When a surface Hf atom (bonded to 6 O, and to S of the adsorbate; 1.8 Å below the adsorbate-free surface's top heavy atom) beside intact adsorbed H2S on hydroxylated m-HfO2(-111) with terminal and bridging OH coverages of 2.3 and 2.3 nm⁻² (at a coverage of 0.76/nm²) is calculated with r2SCAN on r2SCAN+rVV10 geometries, the Bader charge of Hf (ground state) is 2.62 e and the Bader charge of Hf (with the core hole, counting its charge) is 2.74 e.